| crystal | symmetry | case | experiment | functional | remark | result |
|---|---|---|---|---|---|---|
| tetragonal WSi2 | - | (110)-oriented surface, 6.8 Å film | - | DFT-LDA | - | density of states N(E) averaged over approximately EF ± 0.2 eV 0.691 states/eV per atom |
| AlB2N2P | Imm2 | - | - | GGA-PBEsol | - | lowest optical phonon frequency at Γ (imaginary shown as negative) 113.1 cm⁻¹ |
| monoclinic NbW3Ti2C6 | C2/m, #12 | - | - | PET-OMAD-S (machine-learned potential) | - | volume 10 Å³ per atom |
| hexagonal AgIn | P-6m2, #187 | (11-20)-oriented surface, 11.1 Å film | - | vdW-DF-cx | doubtful: it includes the strain energy of another functional's geometry | surface energy γ 0.8 J/m2 |
| tetragonal BaCdPF | P4/nmm, #129 | (100)-oriented surface, 13.1 Å film | - | PBE+D3(BJ) | doubtful: it includes the strain energy of another functional's geometry | surface energy γ 0.9 J/m2 |
| monoclinic Pt3NiSi4 | P2_1/m, #11 | (010)-oriented surface, 8.8 Å film | - | GGA-PBEsol | - | surface energy γ 1.8 J/m2 |
| ordered Sn0.5Ge0.5CrTe3 | - | 2D slab | - | HSE | - | magnetic moment per atom 0.6 μ_B/atom |
| rhombohedral Sb2SeTe2 | R3m, #160 | 2D slab, 1 layer | - | PBE+D3(BJ) | doubtful | electron affinity 4.6 eV |
| trigonal CdPbSeTe | P3m1, #156 | (11-20)-oriented surface, 6.9 Å film | - | HSEsol | - | calculated min. direct gap 2.402 eV |
| tetragonal ordered Hf0.5Zr0.5GeO4 | I-4, #82 | Va_{O}⁰ (site 2 of 2), 24-atom cell, from the pure elements | - | SevenNet-0 (machine-learned potential) | - | energy of formation 4.0 eV |
| Cd5HgS6 | Cm | (010) surface, 6.3 Å film | - | DFT-LDA | - | electron affinity 4.2 eV |
| orthorhombic ordered Hf0.5Ti0.5N | Pmmn, #59 | - | - | MACE-MPA-0 (machine-learned potential) | - | volume 11 Å³ per atom |
| rhombohedral ordered In0.4Ga0.4Al0.2As | R3m, #160 | - | - | PET-OMat-S (machine-learned potential) | - | volume 26 Å³ per atom |
| orthorhombic ordered Al1.5Ga0.5NAs | Cmm2, #35 | - | - | GGA-PBE | - | volume 16 Å³ per atom |
| cubic Cu7Ni5Al4 | P-43m, #215 | - | - | DFT-LDA | doubtful: it includes the strain energy of another functional's geometry | formation energy referenced to the Fm-3m phases of Cu3Al and Ni3Al -42.93 meV/atom |
| rhombohedral ordered Mg0.2Zn0.8O | R-3m, #166 | - | Mg0.2Zn0.8O (alloy, wurtzite, P63mc): optical gap = 3.75 eV (film, 300 K, nominal composition, Mg fraction 0.1725 by EDX, Tauc plot of absorption) | HSEsol | - | calculated largest eigenvalue gap in the neighborhood of the Fermi level 3.103 eV; calculated energy of the lowest unoccupied state relative to the highest occupied state 3.103 eV |
| ordered Zr0.5Ti0.5Te1.5Se0.5 | - | 2D slab | - | PET-OMAD-S (machine-learned potential) | - | mixing energy relative to isostructural ZrTiSe4 and ZrTiTe4 sheets 0.463 meV/atom |
| tetragonal Zr2Rh | I4/mcm, #140 | (101)-oriented surface, 4.2 Å film | - | r²SCAN | - | surface energy γ 1.8 J/m2 |
| δ-MoN | P6_3mc, #186 | O_{i}⁰, 32-atom cell | - | GGA-PBE | - | density of states N(E) averaged over approximately EF ± 0.4 eV 0.424 states/eV per atom |
| cubic LaO | Fm-3m, #225 | (110)-oriented surface, 7.2 Å film | - | GGA-PBE | - | work function Φ 2.4 eV |
| L12 YIn3 | - | (111)-oriented surface, 7.9 Å film | - | r²SCAN | - | surface energy γ 0.8 J/m2 |
| monoclinic ScInSi2O7 | C2, #5 | Cd_{In}, 1 in 4 | - | r²SCAN | - | net spin magnetic moment per cell 1 μ_B; highest spin magnetic moment among all atomic sites 0.136 μ_B |
| RhCo2Pt3 | P4/mmm | - | - | GGA-PBE | - | volume 14 Å³ per atom |
| cubic ReSTe | F-43m, #216 | (001)-oriented surface, 15.1 Å film | - | GGA-PBEsol | - | surface energy γ 0.6 J/m2 |
| Ge4H | - | sheet | - | MS2 | - | E_vac − E_VBM 4.6 eV |
| NaLiNb2O6 | R3 | - | - | GGA-PBEsol | - | static dielectric constant 40 |
| monoclinic ordered Cd0.5Zn0.5Cl2 | C2/m, #12 | - | - | MACE-MPA-0+D3(BJ) (machine-learned potential) | - | E_f -1.3 eV atom⁻¹ |
| NaOH | - | 2D slab | - | HSE | - | E_vac − E_VBM 6.3 eV |
| trigonal ordered Cd0.5Zn0.5O | P3m1, #156 | - | - | HSE | - | calculated largest eigenvalue gap in the neighborhood of the Fermi level 1.247 eV; calculated energy of the lowest unoccupied state relative to the highest occupied state 1.247 eV |
| CdSe | - | thin film exposing the (110) face, about 13 Å thick, with Te for the outermost Se | - | DFT-LDA | - | electron affinity 4.8 eV |
| CuInO2 | P3m1 | (11-20) surface, 3.4 Å film | - | MACE-MPA-0 (machine-learned potential) | - | surface energy γ 0.4 J/m2 |
| monoclinic ordered GeSb2Se1.5Te2.5 | Cm, #8 | - | - | DFT-LDA | doubtful | CBM effective mass 0.15 mₑ |